Simulation summary

Q: What does GGA-PBEsol give for Sr2ZrSnO6 (space group P4/m) (+2% biaxial strain in the (001) plane)?
A: The electron band mass is 0.43 m0.

Task: estimate the GGA-PBEsol result for Ga5InN6 (space group Cm, monoclinic) ([001] axis strained uniaxially by +2%).
Answer: electron band mass 0.13 m0

Task: estimate the SCAN result for SnCSi2O8 (space group C2) (-2.25% biaxial strain in the (001) plane).
Answer: electron band mass 0.65 m0

Q: What does r²SCAN give for Ti3Lu4O12 (space group R-3, rhombohedral) (under 8 GPa)?
A: The electron band mass is 1.40 m0.

Task: estimate the r²SCAN result for TiHfPb2O6 (space group P4mm, tetragonal) (remark: doubtful).
Answer: electron band mass 1.01 m0

Task: estimate the GGA-PBEsol result for Al5In2As7 (space group I-4m2, tetragonal) ((110) in-plane biaxial strain of +3%).
Answer: electron band mass 0.06 m0

Task: estimate the GGA-PBE result for Ga5C3N (space group P63mc, hexagonal) (remark: doubtful).
Answer: electron band mass 0.14 m0

Task: estimate the GGA-PBEsol result for SnTiPbSrO6 (space group Pmmm, orthorhombic) (remark: doubtful).
Answer: electron band mass 0.93 m0